Calculated properties

2H-LiTaSe2 (P63/mmc), carriers: electrons by full matrix elements in PBEsol, on HSE06's bands -> mobility of electrons from a full-matrix-element calculation 170 cm2/V·s
chalcopyrite copper gallium sulfide, carriers: electrons by full matrix elements in PBEsol, on HSE06's bands -> mobility of electrons from a full-matrix-element calculation 880 cm2/V·s